Calculations on Hf2Zr2S3Se5 [P3m1] (+1.5% biaxial strain in the (0001) plane) with rev-vdW-DF2 yield an E(ε) − E(0) of 4.909 meV atom⁻¹ and a mean biaxial stress (tension positive) of 2.143 GPa.
With r2SCAN+D3(BJ), we obtain for LiVF6 [C2/m] (-2.4% uniaxial strain along [001]) an E(ε) − E(0) of 0.744 meV atom⁻¹ and a uniaxial stress (tension positive) of -0.841 GPa.
Calculations on AlBN2 [Pmc21] (+0.5% biaxial strain in the (001) plane) with PBEsol yield an E(ε) − E(0) of 0.677 meV atom⁻¹ and a mean biaxial stress (tension positive) of 2.792 GPa.
Calculations on CsYIn2I4Br2 [P1] (+2% uniaxial strain along [001]) with r²SCAN (remark: doubtful: the differences between the cells may be largely numerical noise or rounding) yield an E(ε) − E(0) of 0.166 meV atom⁻¹.
With PBEsol, we obtain for stannite Cu2ZnSnS4 (+2.25% uniaxial strain along [100], other dimensions held) an E(ε) − E(0) of 3.112 meV atom⁻¹ and a uniaxial stress (tension positive) of 2.268 GPa.
Calculations on moissanite-6H (SiC) (+1% biaxial strain in the (10-10) plane) with PET-MAD-S 1.6 (machine-learned potential) yield an E(ε) − E(0) of 3.208 meV atom⁻¹ and a mean biaxial stress (tension positive) of 4.900 GPa.
With PBEsol, we obtain for SiN2 [Pa-3] (+1% uniaxial strain along [111]) an E(ε) − E(0) of 1.868 meV atom⁻¹ and a uniaxial stress (tension positive) of 8.164 GPa.
With MACE-MPA-0 (machine-learned potential), we obtain for AlN (aluminum nitride) [F-43m] (+1.12% shear strain between [110] and [001]) an E(ε) − E(0) of 0.689 meV atom⁻¹ and a τ_shear of 1.844 GPa.
Calculations on HgZn3STe3 [P3m1] (+1.6% biaxial strain in the (10-10) plane) with r²SCAN yield an E(ε) − E(0) of 3.813 meV atom⁻¹ and a mean biaxial stress (tension positive) of 1.340 GPa.
Calculations on B4P3Sb [Amm2] (-0.75% uniaxial strain along [100]) with PBEsol yield an E(ε) − E(0) of 0.754 meV atom⁻¹ and a uniaxial stress (tension positive) of -2.445 GPa.
Calculations on Sr3Al2As4 [C2/c] (+1.5% biaxial strain in the (100) plane, other dimensions held) with PBEsol yield an E(ε) − E(0) of 4.204 meV atom⁻¹ and a mean biaxial stress (tension positive) of 1.644 GPa.
With PBEsol, we obtain for CuGaCl4 [I-4] (+2% biaxial strain in the (001) plane, other dimensions held) an E(ε) − E(0) of 0.697 meV atom⁻¹ and a mean biaxial stress (tension positive) of 0.208 GPa.
Calculations on K2TeBr4I2 [I4/m] (+3% biaxial strain in the (001) plane) with r²SCAN yield an E(ε) − E(0) of 2.440 meV atom⁻¹ and a mean biaxial stress (tension positive) of 0.311 GPa.
With PBEsol, we obtain for Mg2Si2PSbAs2 [C2] (+1.5% biaxial strain in the (001) plane) an E(ε) − E(0) of 3.355 meV atom⁻¹ and a mean biaxial stress (tension positive) of 1.476 GPa.
Calculations on Sr2AsBr [R-3m] (+2.4% biaxial strain in the (0001) plane) with vdW-DF-cx yield an E(ε) − E(0) of 6.809 meV atom⁻¹ and a mean biaxial stress (tension positive) of 1.415 GPa.
With r²SCAN, we obtain for the Ca-Mg-Ag compound CaMg2Ag2 [I4/mmm] (-1% biaxial strain in the (100) plane) (remark: doubtful: the k-mesh, or the interpolation on it, may be too coarse) an E(ε) − E(0) of 0.991 meV atom⁻¹ and a mean biaxial stress (tension positive) of -0.545 GPa.
Calculations on ilmenite NiTiO3 [R-3] (-1% uniaxial strain along [0001]) with SevenNet-l3i5 (machine-learned potential) (remark: not the ground state) yield an E(ε) − E(0) of 0.577 meV atom⁻¹ and a uniaxial stress (tension positive) of -1.772 GPa.
Calculations on IrSbP [P21/c] (+3% biaxial strain in the (001) plane, other dimensions held) with SevenNet-0 (machine-learned potential) yield an E(ε) − E(0) of 28.95 meV atom⁻¹ and a mean biaxial stress (tension positive) of 7.366 GPa.
Calculations on B1 MgO (+1.5% uniaxial strain along [111]) with WC yield an E(ε) − E(0) of 2.185 meV atom⁻¹ and a uniaxial stress (tension positive) of 4.956 GPa.
With LDA, we obtain for LaCoH6 (lanthanum cobalt hydride) [R-3m] (-1% biaxial strain in the (0001) plane) an E(ε) − E(0) of 0.910 meV atom⁻¹ and a mean biaxial stress (tension positive) of -1.882 GPa.
With r2SCAN+D4, we obtain for MgZn4SSe4 [I-4m2] (+2% uniaxial strain along [001]) an E(ε) − E(0) of 1.390 meV atom⁻¹ and a uniaxial stress (tension positive) of 1.016 GPa.
With revTPSS, we obtain for Li2TaNbO6 [Amm2] (-0.5% biaxial strain in the (001) plane) an E(ε) − E(0) of 0.360 meV atom⁻¹ and a mean biaxial stress (tension positive) of -0.684 GPa.
Calculations on Cs3TaS2Se2 [Fmm2] (+1% biaxial strain in the (001) plane) with r²SCAN yield an E(ε) − E(0) of 0.877 meV atom⁻¹ and a mean biaxial stress (tension positive) of 0.349 GPa.
Calculations on MgCd4Se5 (magnesium cadmium selenide) [R3m] (+2.4% biaxial strain in the (0001) plane, other dimensions held) with PET-OMAD-S (machine-learned potential) yield an E(ε) − E(0) of 10.87 meV atom⁻¹ and a mean biaxial stress (tension positive) of 2.491 GPa.
With SevenNet-l3i5 (machine-learned potential), we obtain for hexagonal Pd2Ge (+1.8% shear strain between [0001] and [11-20]) an E(ε) − E(0) of 0.723 meV atom⁻¹ and a τ_shear of 0.830 GPa.
With PBEsol, we obtain for B5Bi2As2Sb [R3m] (+2% biaxial strain in the (0001) plane, other dimensions held) an E(ε) − E(0) of 10.89 meV atom⁻¹ and a mean biaxial stress (tension positive) of 4.889 GPa.
Calculations on Ba4SeS2Te [Pmmm] (+1.5% uniaxial strain along [001]) with r²SCAN yield an E(ε) − E(0) of 1.266 meV atom⁻¹ and a uniaxial stress (tension positive) of 0.735 GPa.
With optB86b-vdW, we obtain for thortveitite-type In2Si2O7 (-0.8% uniaxial strain along [010]) an E(ε) − E(0) of 0.289 meV atom⁻¹ and a uniaxial stress (tension positive) of -1.000 GPa.
With optPBE-vdW, we obtain for Cu2Sc2STe3 [C2] (+1% biaxial strain in the (100) plane) an E(ε) − E(0) of 1.107 meV atom⁻¹ and a mean biaxial stress (tension positive) of 0.797 GPa.
Calculations on Ba2In2O5 [Ima2] (+2% biaxial strain in the (001) plane) with MACE-MPA-0 (machine-learned potential) yield an E(ε) − E(0) of 7.207 meV atom⁻¹ and a mean biaxial stress (tension positive) of 3.155 GPa.
Calculations on InGaAl2N4 [R3m] (-3.6% biaxial strain in the (0001) plane, other dimensions held) with LDA yield an E(ε) − E(0) of 46.97 meV atom⁻¹ and a mean biaxial stress (tension positive) of -18.97 GPa.
With r²SCAN, we obtain for In2GaAlAs3P [Cm] (+2% biaxial strain in the (001) plane, other dimensions held) an E(ε) − E(0) of 9.498 meV atom⁻¹ and a mean biaxial stress (tension positive) of 2.931 GPa.